Calculated properties

## B2 TiRu (Pm-3m), Na substituting for Ti, 12.5% Na
WC results
near-Fermi-level density of states (DOS, window half-width ≈ 0.4 eV): 0.494 states/eV per atom

## Sr2PdGa10 (I4/mmm), Na substituting for Sr, 1 in 4
GGA-PBEsol results
remark: doubtful: it relaxed to a cell whose proportions differ from the given one's by over 8%
near-Fermi-level density of states (DOS, window half-width ≈ 0.4 eV): 0.286 states/eV per atom

## Ba$_2$IrO$_6$ (Fm$\bar{3}$m), neutral Ba vacancy (VBa), 72-atom supercell
BEEF-vdW results
near-Fermi-level density of states (DOS, window half-width ≈ 0.4 eV): 0.597 states/eV per atom

## TiNb$_3$ (P4/mmm), Sc substitutional on Nb (ScNb) (next to 4 Nb and 4 Ti), 16.7% Sc doping
HSE06 hybrid DFT results
near-Fermi-level density of states (DOS, window half-width ≈ 0.4 eV): 1.124 states/eV per atom